DFT results

At the DFT-HSE06 level, cobalt monogermanide (P6₃/mmc, hexagonal) (B4-type starting model) (remark: doubtful: it includes the strain energy of another functional's geometry) shows a formation energy of 0.64 eV per atom.